Calculated properties

According to r²SCAN, the calcium cadmium oxide Ca2CdO3 (C2/c, monoclinic) has a volume of 13.6 A^3/atom. At the r²SCAN level, MgZr2Pt4Zn (R3m) (R3m order with 50% unlike pairs) shows a density of 12.69 g/cm³ and an average nearest-neighbor distance of 2.745 Å. According to r²SCAN, FeNO4 (C2, monoclinic) has a total magnetic moment per atom of 0.00 Bohr magnetons per atom. At the MACE-MPA-0 (machine-learned potential) level, the Pt-Ni compound Pt5Ni2 (I4/mmm, tetragonal) (under uniaxial strain of +1.5% in the [110] direction) shows a volume of 14.5 A^3/atom. At the PET-OMat-S (machine-learned potential) level, the cadmium aluminum oxide CdAl2O4 (Imma, orthorhombic) (lattice fixed to that of CdFe2O4) shows a G_H of 55.85 GPa, a polycrystalline Young's modulus (Hill) of 141.0 GPa, a Poisson's ratio (Voigt–Reuss–Hill average) of 0.263, a speed of sound (longitudinal, polycrystalline) of 6.247 km/s, a S-wave velocity of the polycrystalline material of 3.545 km/s and a θ_D^el of 508.4 K. According to HSE06, the strontium tantalum niobium oxide SrTa2Nb2O11 (Cm, monoclinic) has a volume of 15.7 A^3/atom. According to HSE06, Au2CdSiSe4 (Pmn21, orthorhombic) has a computed direct band gap of 2.052 eV and a median optical transition energy E_med of 5.332 eV. At the PET-OMat-S (machine-learned potential) level, Rb2GeCl4 (C2/m) shows a volume of 31.0 A^3/atom. At the PET-OMat-S (machine-learned potential) level, the yttrium manganese iron silicide Y2Mn3FeSi4 (P-4m2, tetragonal) (shear strain of +1.5% between the [001] and [110] directions) shows a strain energy of 0.939 meV per atom and a tangential stress of 1.278 GPa. According to r2SCAN+D3(BJ), ZrSeHBr (R3m, rhombohedral) has a density of 5.487 g/cm³, an average nearest-neighbor distance of 2.404 Å, a unit-cell edge length a of 3.590 Å, a c lattice constant of 20.42 Å and a mean bond length between the Zr site and its 3 nearest neighbours of 2.075 Å. According to PBEsol, LaGaAsBi (C2221, orthorhombic) has a DOS within ~0.2 eV of E_F of 0.092 states/eV per atom. According to SevenNet-0 (machine-learned potential), the Y-Ag-Pb compound YAgPb (P63/mmc, hexagonal) (remark: doubtful: it relaxed to a cell whose proportions differ from the given one's by over 8%) has a bulk modulus K of 67 GPa. At the MACE-MPA-0 (machine-learned potential) level, B5AlSb3As3 (P3m1, trigonal) shows a lowest zone-center optical phonon frequency (negative if imaginary) of 36.06 cm⁻¹. At the MACE-MPA-0 (machine-learned potential) level, Ti4NbGa3 (I4/mmm) shows a G_H of 38.79 GPa, a polycrystalline Young's modulus (Hill) of 105.8 GPa, an elastic stiffness constant C11 of 190.7 GPa, an elastic stiffness constant C12 of 66.47 GPa, an elastic stiffness constant C13 of 126.5 GPa and an elastic stiffness constant C33 of 147.0 GPa. According to optB88-vdW, the Ta-Ti-Co-Cu compound TaTiCo3Cu (R3m, rhombohedral) (under uniaxial strain of +2.4% in the [0001] direction) has a computed bandgap energy of 0.00 eV. According to PET-OMat-S (machine-learned potential), BAl4P4As (R3m, rhombohedral) has a lowest zone-center optical phonon frequency (negative if imaginary) of 59.33 cm⁻¹. At the WC level, ordered Ga0.5Al0.5P0.5As0.5 (P3m1, trigonal) ((0001) in-plane biaxial strain of +1.5%) shows a volume of 22.4 A^3/atom. According to r²SCAN, CuAgHgSnTe4 (I-4, tetragonal) (biaxially strained by +2.25% in the (001) plane, cell otherwise fixed) has a strain energy of 9.430 meV per atom and a half-trace of the in-plane stress tensor (compression negative) of 2.069 GPa. At the HSE06 level, the Ta-Mo compound Ta6Mo (I4/mmm, tetragonal) (at 6 GPa) shows a computed bandgap energy of 0.00 eV. At the HSE06 level, the potassium magnesium copper selenide KMgCuSe2 (P2/c, monoclinic) shows a computed direct band gap of 3.407 eV. According to MACE-MPA-0 (machine-learned potential), the yttrium iridium boride YIr2B2 (Fddd, orthorhombic) (remark: doubtful: it relaxed to a cell whose proportions differ from the given one's by over 8%) has an E_f of -0.75 eV atom⁻¹. At the r²SCAN level, ordered Ta0.5Nb0.5RuCu2 (Pmm2, orthorhombic) shows a largest Ta–ligand distance in the first coordination shell of 2.726 Å. According to vdW-DF3-opt2, L12 TiPt3 (Pm-3m) (-3% uniaxial strain along [110], other dimensions held) has a computed bandgap energy of 0.00 eV. According to PET-OMat-S (machine-learned potential), the gallium carbide Ga13C2 (R-3m, rhombohedral) has a G_H of 34.16 GPa, a polycrystalline Young's modulus (Hill) of 85.73 GPa, an elastic stiffness constant C11 of 98.90 GPa, an elastic stiffness constant C12 of 36.47 GPa, an elastic stiffness constant C13 of 29.88 GPa and an elastic stiffness constant C33 of 137.9 GPa. At the PET-OMat-S (machine-learned potential) level, the hafnium niobium nitride HfNbN (P4/nmm, tetragonal) shows a G_H of 99.74 GPa, a polycrystalline Young's modulus (Hill) of 258.3 GPa, an elastic stiffness constant C11 of 327.1 GPa, an elastic stiffness constant C12 of 137.9 GPa, an elastic stiffness constant C13 of 148.8 GPa and an elastic stiffness constant C33 of 365.9 GPa. According to SevenNet-0 (machine-learned potential), the Ti-Ru-In compound Ti3Ru2In3 (P-62m, hexagonal) has a lowest zone-center optical phonon frequency (negative if imaginary) of 49.36 cm⁻¹. According to AM05, the silver aluminum fluoride Ag3AlF8 (C222, orthorhombic) (remark: doubtful: it includes the strain energy of another functional's geometry) has an E_f of -1.79 eV atom⁻¹. According to PBEsol, Zr2InTe4 (P2/m) has a volume of 31.8 A^3/atom. According to AM05, ZrPdGe (P63mc) has a computed bandgap energy of 0.00 eV. At the PET-OMat-S (machine-learned potential) level, Zr2WCo3AlGe2 (Pm, monoclinic) shows a bulk modulus K of 163 GPa. At the PET-OMat-S (machine-learned potential) level, FeCo2Rh (Pmm2) (remark: not the ground state) shows a lowest zone-center optical phonon frequency (negative if imaginary) of 128.9 cm⁻¹. At the r²SCAN level, the magnesium zinc oxide Mg4Zn3O7 (R3m, rhombohedral) ((11-20) in-plane biaxial strain of -4.5%) shows a hole conductivity effective mass (directional harmonic mean) of 1.252 m_e, a strain energy of 49.05 meV per atom and a half-trace of the in-plane stress tensor (compression negative) of -19.25 GPa.